DFT results

HSE gives Zr$_{4}$CN (space group Cmmm, #65) (+2% equibiaxial strain in (010), other strain components zero) a calculated band-gap energy of 0.00 eV.
PBEsol+D3(BJ) predicts that CsAuF6 (space group R-3m) (+1% biaxial strain in the (0001) plane) has a calculated band-gap energy of 2.11 eV.